First-principles data

Calculations on Ca3Cu3Ga6Sn2Si [C2] (external pressure of 6 GPa) with r2SCAN yield a lattice constant a of 5.780 Å, a cell length b of 10.73 Å, a length of lattice vector c of 9.229 Å, a ρ of 6.063 g/cm³, a mean NN distance of 2.580 Å and a shortest Ga nearest-neighbour distance of 2.391 Å.
Calculations on Ga2TaNbO8 [Cmmm] (external pressure of 6 GPa) with r2SCAN yield a lattice constant a of 6.431 Å, a cell length b of 6.573 Å, a length of lattice vector c of 6.039 Å, a ρ of 7.042 g/cm³, a mean NN distance of 1.966 Å and a mean Nb-site bond distance (CN = 6) of 1.975 Å.
Calculations on InAl3P4 [P-4m2] with r2SCAN yield a lattice constant a of 3.941 Å, a length of lattice vector c of 11.16 Å, a ρ of 3.061 g/cm³ and a mean NN distance of 2.395 Å.
Calculations on TaWCo6 [Pmm2] ((001) biaxial strain, ε = +2%) with PBEsol yield a lattice constant a of 4.136 Å, a cell length b of 5.183 Å, a length of lattice vector c of 4.368 Å, a ρ of 12.74 g/cm³, a mean NN distance of 2.475 Å and a shortest W nearest-neighbour distance of 2.513 Å.
Calculations on Sr2Rh3Pt [R-3m] (external pressure of 2.5 GPa) with r2SCAN yield a lattice constant a of 5.410 Å, a length of lattice vector c of 13.38 Å, a ρ of 9.972 g/cm³, a mean NN distance of 2.865 Å and a mean Sr-site bond distance (CN = 16) of 3.218 Å.
Calculations on In4SbSe3 [I4/mmm] (+0.5% biaxial strain in the (001) plane) with r2SCAN yield a lattice constant a of 5.955 Å, a length of lattice vector c of 11.73 Å, a ρ of 6.531 g/cm³, a mean NN distance of 2.918 Å, a shortest Se nearest-neighbour distance of 2.880 Å and a longest Se–X distance (X = first-shell neighbor) of 2.978 Å.
With PBEsol, we obtain for FeHgO [C2/m] (NM calculation) a lattice constant a of 8.188 Å, a cell length b of 3.513 Å, a length of lattice vector c of 6.913 Å, a ρ of 9.395 g/cm³ and a mean NN distance of 2.056 Å.
With r2SCAN, we obtain for Y3Ge7 [Cmmm] a lattice constant a of 4.005 Å, a cell length b of 25.01 Å, a length of lattice vector c of 4.123 Å, a ρ of 6.233 g/cm³ and a mean NN distance of 2.839 Å.